DFT results

amorphous In-Ga-Zn-O (In:Ga:Zn = 1:4:1), O atom (bonded to 3 Ga; 3.44 Å from the defect) at interstitial H (charge -1; as H on metal; nearest metals Zn at 1.7 Å, Zn at 1.7 Å, Ga at 2.6 Å, Ga at 3.1 Å and In at 3.3 Å)
functional: HSE06 on r2SCAN geometries
remark: such values missed their lab check; a learned potential made the glass; usually not the lowest form at this charge
quadrupole coupling C_Q of ¹⁷O: 6.41 MHz

the aqueous cleavage of the Ga-O bond of Ga(OH)2(H2O)-OSn(OH)3 (a cluster model of an oxide of In, Ga, Zn or Sn, such as IGZO or ITO) by acid hydrolysis with H3O⁺, 3 further explicit waters, etchant at 1 mol/L, hydrolysis
functional: PBE0-D3(BJ)/SMD//B3LYP-D4
remark: this method missed its lab check; the change with temperature is unreliable; a structure keeps a stray imaginary mode; the metal has fewer neighbors than in many solids, so may react far more easily than its film; the metal may hold too few waters; ωB97M-V's barriers on metals are below measured ones; forms with a further bridge, which can be much lower, were left out
log10 of the Eyring rate per bond in s⁻¹ (80 °C, 1 mol/L of etchant): 5.5
log10 of the Eyring rate per bond in s⁻¹ (160 °C, 1 mol/L of etchant): 6.9